Simulation summary

(112)-oriented AlRe4Ta3 surface [I4/mmm] by DFT-PBEsol -> surface energy 3.5 J/m²